Simulation summary

Calculations on NaRbS(100) [P4/nmm, #129] (7.0 Å film) with HSE06 yield an EA of 1.7 eV. Calculations on AgAu₂Mn(100) [I-4m2, #119] (4.0 Å film) with HSE06 yield a calculated energy band gap of 0.0 eV. With HSE06, we obtain for InRh₅Ta₄(101) [P4/mmm, #123] (8.5 Å film) a work function of 4.0 eV. With r2SCAN, we obtain for Al₂GaN₃(010) [Cc, #9] (4.7 Å film) an EA of 3.5 eV.